With r²SCAN, we obtain for calcium gold fluoride (CaAu$_2$F$_8$) (P4/mcc, #124) an electron density-of-states effective mass of 2.4 m_0, a conduction-band effective DOS at 300 K of 9.4e+19 cm^-3, a splitting between the lowest and second-lowest conduction bands of 0.06 eV, a hole effective mass of 3.8 m_0, a m$_{dh}$* of 6.4 m_0 and a hole effective density of states (Nv) at 300 K of 4e+20 cm^-3. Calculations on lead oxide (PbO) (Pnma, #62) with r2SCAN+rVV10 yield a m*$_e$ (∥ layers) of 0.27 m_0, an electron density-of-states effective mass of 0.58 m_0, a conduction-band effective DOS at 300 K of 1.1e+19 cm^-3, a splitting between the lowest and second-lowest conduction bands of 0.82 eV, a hole effective mass of 1.8 m_0 and a m$_h$* (∥ layers) of 2.3 m_0. With r²SCAN, we obtain for ordered Sn$_{0.5}$Ge$_{0.5}$P (Ima2, #46) an absorption cross section per particle volume (C$_{abs}$/V) for a small sphere immersed in water, 400 to 700 nm of 8.5 μm²/μm³ and an absorption cross section per particle volume (C$_{abs}$/V) for a small sphere immersed in water, 700 to 1350 nm of 4.1 μm²/μm³. Calculations on Na2LiRhH6 (P-3m1) with r²SCAN yield a bulk modulus of 21 GPa. Calculations on Li8PdO6 (R-3) with r²SCAN yield an electron occupation of the 4d subshell per palladium atom of 7.9, a VBM-referenced center of mass of the occupied Pd 4d partial DOS of -3.54 eV, an electron occupation of the 2p subshell per oxygen atom of 5.3 and a VBM-referenced center of mass of the occupied O 2p partial DOS of -2.06 eV. With r²SCAN, we obtain for Ni$_7$Pd$_5$ intermetallic (C2/m, #12) a G of 65.9 GPa, a Young's modulus E of 177 GPa, a ν of 0.34, a theoretical density of 10.3 g/cm³, a K of 185 GPa and a universal anisotropy factor A$_U$ of 0.87. With r2SCAN+rVV10, we obtain for Th(C$_2$O$_4$)$_2$·2H$_2$O (C2/c, #15) a bulk/shear modulus ratio of 2.31, a longitudinal speed of sound of 4.38 km s⁻¹, a sound velocity v$_T$ (shear mode) of 2.29 km s⁻¹, a Debye-averaged speed of sound of 2.57 km s⁻¹, a T$_D$ of 345 K and an amorphous limit of the lattice thermal conductivity of 1.0 W m⁻¹ K⁻¹. With r²SCAN, we obtain for RhAu2Zn3 (P4/mmm) a bulk modulus of 149 GPa. Calculations on Sc$_2$Zn$_2$Sn intermetallic (P4/mbm, #127) with r²SCAN yield an average interband dielectric loss factor ε″ over the 800–2500 nm band of 29. With r²SCAN, we obtain for the rubidium potassium silver oxide RbK2AgO2 (Pnnm, orthorhombic) a mean net atomic charge of Rb from Bader analysis of 0.80 e, a mean net atomic charge of K from Bader analysis of 0.79 e, a mean net atomic charge of Ag from Bader analysis of 0.21 e and a mean net atomic charge of O from Bader analysis of -1.29 e. Calculations on lanthanum aluminum sulfide (La$_3$AlS$_6$) (Cmc2$_1$, #36) with r2SCAN+rVV10 yield an effective mass of electrons of 1.10 m_0. Calculations on magnesium rhodium phosphide (Mg$_4$Rh$_7$P$_6$) (Im$\bar{3}$m, #229) with r²SCAN yield a second-order elastic constant C$_{11}$ of 273 GPa, a second-order elastic constant C$_{12}$ of 114 GPa and a second-order elastic constant C$_{44}$ of 84.2 GPa. Calculations on Hf$_5$AgSn$_3$ intermetallic (P6$_3$/mcm, #193) with r²SCAN yield a Hf–Ag nearest-neighbor distance of 2.86 angstrom, a Hf–Sn nearest-neighbor distance of 2.92 angstrom and a d$_{NN}$(Hf–Hf) of 2.93 angstrom. With r²SCAN, we obtain for ZnGa$_3$ON$_3$ (P1, #1) an E_above_hull of 58 meV atom⁻¹, an E$_{coh}$ per atom of 4.25 eV per atom and a theoretical density of 5.98 g/cm³. With r²SCAN, we obtain for rubidium scandium fluoride (RbSc$_3$F$_{10}$) (Pmma, #51) a bulk/shear modulus ratio of 1.35, a longitudinal speed of sound of 5.11 km s⁻¹, a sound velocity v$_T$ (shear mode) of 3.12 km s⁻¹, a Debye-averaged speed of sound of 3.44 km s⁻¹, a T$_D$ of 424 K and an amorphous limit of the lattice thermal conductivity of 1.1 W m⁻¹ K⁻¹. Calculations on C$_8$H$_{13}$NO$_3$S (P2$_1$, #4) with r2SCAN+rVV10 yield a mean net atomic charge of C from Bader analysis of 0.49 e, a mean net atomic charge of H from Bader analysis of 0.08 e, a mean net atomic charge of O from Bader analysis of -1.21 e, a mean net atomic charge of N from Bader analysis of -1.30 e and a mean net atomic charge of S from Bader analysis of 0.03 e. With r²SCAN, we obtain for ruthenium zinc silicide (Ru$_6$ZnSi$_5$) (Immm, #71) a Ru–Si nearest-neighbor distance of 2.50 angstrom and a Ru–Zn nearest-neighbor distance of 2.56 angstrom. With r²SCAN, we obtain for zirconium manganese arsenide (ZrMnAs$_2$) (P4/nmm, #129) an unsigned quadrupole coupling constant (QCC) of Mn of 33.7 MHz and a max. NQR freq. (Mn) of 10.1 MHz. Calculations on holmium nickel borocarbide (HoNi2B2C) (#139) with r²SCAN yield an unscreened Drude plasma energy of 4.75 eV, a minimum principal-axis bare plasma energy ħω_p,min of 4.44 eV, a lowest plasmon energy of 19.33 eV, a solar absorptance α$_s$ (opaque) of 45 %, a T$_{lum}$ (film thickness 10 nm) of 26 % and a hyperbolic spectral bandwidth Δ(ħω) of 0.00 eV. Calculations on thallium tin iodide (Tl$_2$SnI$_4$) (Cmmm, #65) with r2SCAN+rVV10 shifted to the HSE06 gap yield an index of refraction for a-polarized light (589 nm) of 2.56, a refractive index n along [010] at λ = 589 nm of 2.54 and a refractive index n$_c$ at 589 nm of 2.58. Calculations on sodium lead indium bromide (Na$_2$PbInBr$_5$) (Cmc2$_1$, #36) with r2SCAN+rVV10 yield an E_above_hull of 80 meV atom⁻¹, an E$_{coh}$ per atom of 2.95 eV per atom, a theoretical density of 4.34 g/cm³ and a DFT+SOC formation energy of -1.206 eV per atom. With r²SCAN, we obtain for Ca3RhN3 (P63/m) a ρλ product along the least favorable axis of 90.6 ×10⁻¹⁶ Ω m². Calculations on In$_3$Te$_2$Se$_2$ (C2/m, #12) with r2SCAN+rVV10 yield an imaginary part of the interband dielectric function at 0.5 eV of 6.1, an imaginary part of the interband dielectric function at 0.75 eV of 5.5, an imaginary part of the interband dielectric function at 1 eV of 9.8, an imaginary part of the interband dielectric function at 1.25 eV of 6.7, an imaginary part of the interband dielectric function at 1.5 eV of 7.6 and an imaginary part of the interband dielectric function at 2 eV of 7.2. Calculations on Ba3Cd2Sb4 (C2/m) with r2SCAN+rVV10 yield a V$_{zz}$(Cd) of 3.14 ×10²¹ V/m² and a (V$_{xx}$ − V$_{yy}$)/V$_{zz}$ at the Cd site of 0.85. Calculations on La$_2$AgSn$_3$ intermetallic (Fmmm, #69) with r²SCAN yield a reflectivity at 450 nm of 48 %, a reflectivity at 550 nm of 49 %, a reflectivity at 633 nm of 53 % and a reflectivity at 650 nm of 53 %. Calculations on NiAuSn$_6$ intermetallic (R$\bar{3}$, #148) with r²SCAN yield a hyperbolic spectral bandwidth Δ(ħω) of 0.00 eV and an average interband dielectric loss factor ε″ over the 800–2500 nm band of 96. Calculations on C$_8$H$_7$CoN$_3$O$_2$S$_2$ (P$\bar{1}$, #2) with r2SCAN+rVV10 yield a total magnetic moment per atom of 0.00 μ_B/atom. With r2SCAN+rVV10, we obtain for Ga2TeSe2 (Cc) a second-order elastic constant C$_{44}$ of 19.6 GPa, a second-order elastic constant C$_{55}$ of 19.3 GPa, a second-order elastic constant C$_{66}$ of 17.1 GPa, a second-order elastic constant C$_{15}$ of -1.4 GPa, a second-order elastic constant C$_{25}$ of -0.7 GPa and a second-order elastic constant C$_{35}$ of -1.4 GPa. With r2SCAN + SOC, we obtain for Ag$_2$GeO$_2$F$_2$ (C2/m, #12) a r²SCAN bandgap including SOC of 0.99 eV. Calculations on NbPt$_9$Zn$_2$ intermetallic (P4/mmm, #123) with r²SCAN yield an unsigned quadrupole coupling constant (QCC) of Zn of 1.14 MHz and a max. NQR freq. (Zn) of 0.342 MHz. With r2SCAN+rVV10, we obtain for cesium telluride (CsTe$_4$) (P2$_1$/c, #14) a d$_{NN}$(Te–Te) of 2.76 angstrom and a Cs–Te nearest-neighbor distance of 3.85 angstrom. With r2SCAN+U, we obtain for Mn$_2$(CO$_3$)$_3$ (P$\bar{1}$, #2) a maximum integrated spin magnetization within an atomic sphere of 3.38 μ_B.